Within r²SCAN, the (111) surface of B20 RuGe in P213 (ending in Ge over 3 Ru, from the bulk band edges) is found to have an ionization potential of 4.92 eV.

The (11-1) face of strontium indium tantalum oxide Sr2InTaO6 in C2/m (terminated by Sr0.5O0.5 (out of Sr2O2), with O beneath, from the bulk band edges) was studied in r²SCAN, where its ionization potential equals 5.35 eV.